When Hf_Y–Ca_Y in cubic yttria in No. 206 (charge -1, spin 1/2, on the Y site with 6 O at a mean 2.28 Å and the Y site with 6 O at a mean 2.28 Å, about C1 symmetry, nucleus: Hf with 6 O at 2.06 to 2.20 Å, part of the defect, 3.53 Å from the atom with the most spin) is calculated with r2SCAN on HSE06 geometries, the spin density integrated over the atom's Voronoi cell is 0.004 electrons.
We ran r2SCAN on HSE06 geometries on Hf_Si–C_Si in β-silicon nitride (charge +1, spin 1/2, about C1 symmetry, nucleus: Si with 4 N at 1.73 Å, 1.73 Å from the atom with the most spin) and found that its spin density integrated over the atom's Voronoi cell is 0.005 electrons.